Calculated properties

According to PBEsol+D3, HgZn$_2$SSe$_2$ in P3m1, No. 156 has an arithmetic mean of the Voigt and Reuss shear moduli of 17.08 GPa, a Young's modulus (Voigt–Reuss–Hill average) of 47.21 GPa, a single-crystal elastic constant C11 of 90.68 GPa, a single-crystal elastic constant C12 of 52.28 GPa, a single-crystal elastic constant C13 of 49.00 GPa and a single-crystal elastic constant C33 of 120.2 GPa.